Calculated properties

## Ca2CuZn2P3 (P63/mmc), La(Ca) defect, at the allowed chemical potentials that minimize its formation energy
r²SCAN with HSE06 band edges results
formation energy with the Fermi level at midgap: 0.67 eV